formula, case, functional, remark, energy of adsorption of the unreacted species (exothermic taken as negative) [eV], reaction energy from separated reactants to separated products [eV], energy of reaction ΔE_r at the most favourable site studied (reactants and products both separated) [eV], "energy of reaction with all products still adsorbed, relative to the isolated reactants [eV]", energy cost of releasing the product molecule from the surface into the gas phase [eV]
amorphous SiO2 surface with 4.1 OH groups per square nanometer, "reaction (O)2SiH(NMe2)* + H2O → (O)2SiH(OH)* + HNMe2 (co-reactant's ligand exchange; following O-H* + SiH(NMe2)3 → O-SiH(NMe2)2* + HNMe2 and then O-H* + O-SiH(NMe2)2* → (O)2SiH(NMe2)* + HNMe2; the grafted Si is bonded to two O of the surface), 1.45 nm² supercell", HSE06-D3(BJ)//r2SCAN+rVV10, not checked against measurements; one patch of a glass that a learned potential made, -0.52, -0.28, -0.36, -1.00, 0.72